First-principles data

Sc$_3$BiSbTe (P2/c), 2 + 2 superlattice; vdW-DF3-opt1 (remark: doubtful: it includes the strain energy of another functional's geometry); formation energy from the elements -1.00 eV per atom
PtAg3 (Pm-3m); r2SCAN meta-GGA; formation energy from the elements -0.02 eV per atom
Pd$_4$Si (Cmmm); WC (remark: doubtful: it includes the strain energy of another functional's geometry); formation energy from the elements -0.46 eV per atom
LaIr$_2$AsSi (I4mm); MACE-MPA-0 (machine-learned potential); formation energy from the elements -0.91 eV per atom